## FeCo2Ni4 (space group R3m), (11-20) surface, 4.9 Å film
r2SCAN results
electron work function: 4.41 eV

## Ir4Al(101) slab (space group #87), 9.7 Å thick film
PBEsol results
electron work function: 4.99 eV

## In3Sn(100) slab (space group #139), 4.7 Å thick film
r2SCAN results
electron work function: 4.17 eV

## CaMg3Cu3(0001) slab (space group #176), 10.6 Å thick film
HSE06 results
electron work function: 3.38 eV

## RbMo3Se3(10-10) slab (space group #176), 8.0 Å thick film
LDA results
electron work function: 3.02 eV

## MgScCu2Ga2(11-20) slab (space group #164), 10.6 Å thick film
LDA results
electron work function: 4.39 eV

## Y2Ge5 (space group Pmmn), (100) surface, 7.8 Å film
r²SCAN+rVV10 results
electron work function: 3.70 eV

## ScTi2Ga4(101) slab (space group #139), 4.2 Å thick film
PBEsol results
electron work function: 4.40 eV

## ScZrZn2(110) slab (space group #123), 11.5 Å thick film
r²SCAN+SOC results
electron work function: 3.93 eV

## TiNbMnRu(110) slab (space group #216), 6.5 Å thick film
r²SCAN+rVV10 results
remark: doubtful
electron work function: 4.57 eV

## MgScHf, (100) film, about 8 Å thick, with zinc in place of the outermost magnesium
LDA results
electron work function: 3.11 eV

## UCuGe(11-20) slab (space group #187), 6.1 Å thick film
PBEsol results
electron work function: 3.88 eV

## HfZr2C3(10-10) slab (space group #164), 14.2 Å thick film
HSE06 results
electron work function: 3.57 eV

## RbO2F2 (space group C2/m), (100) surface, 10.0 Å film
PBEsol results
electron work function: 5.88 eV

## Cu4Al3(11-20) slab (space group #160), 4.1 Å thick film
BLYP results
electron work function: 3.81 eV

## Y6In2N (space group Fm-3m), (111) surface, 22.1 Å film
vdW-DF2 results
electron work function: 3.81 eV

## ordered Hf0.75Ti0.25Bi (space group #59), sheet, 2-layer stack
HSE06+D3(BJ) results
electron work function: 4.49 eV

## Pd5Zn (space group P-62m), (10-10) surface, 4.1 Å film
MS-B86bl results
electron work function: 4.27 eV

## EuAu2Ge2(100) slab (space group #139), 8.8 Å thick film
HSE06 results
electron work function: 4.25 eV

## Rh3Pt(0001) slab (space group #194), 8.8 Å thick film
PBEsol results
electron work function: 5.50 eV

## In3GaSe3S, Sn substituting for Ga in a sheet, 1 in 4
r²SCAN+rVV10 results
remark: doubtful
electron work function: 4.65 eV

## MgTiZn2(110) slab (space group #225), 8.9 Å thick film
mBEEF results
electron work function: 4.48 eV

## W6Mo(100) slab (space group #139), 7.9 Å thick film
TASK results
electron work function: 3.50 eV

## HfTi2Ga2(100) slab (space group #127), 3.6 Å thick film
HSE06 results
electron work function: 4.10 eV

## ordered Hf0.75Ti0.25Te2 (space group #166), sheet, 1-layer slab
MS-B86bl results
electron work function: 4.77 eV

## uranium arsenide (UAs) (space group #221), (110)-oriented surface, 9.8 Å thick film
PBEsol results
electron work function: 3.57 eV

## NbWMo2C2(001) slab (space group #4), 18.2 Å thick film
r²SCAN+D3(BJ) results
electron work function: 3.88 eV

## Ta6Mo5Co(001) slab (space group #71), 6.7 Å thick film
r2SCAN results
electron work function: 4.87 eV

## Y3Rh2NiIn3 (space group P-62m), (10-10) surface, 12.8 Å film
PBEsol results
electron work function: 3.42 eV

## PdTeI (space group P42/mmc), (001) surface, 5.6 Å film
r2SCAN results
electron work function: 5.01 eV

## RhPtPd4(001) slab (space group #12), 4.2 Å thick film
r2SCAN results
electron work function: 5.29 eV

## FeCo4Ni8(001) slab (space group #12), 10.1 Å thick film
PBEsol results
electron work function: 4.31 eV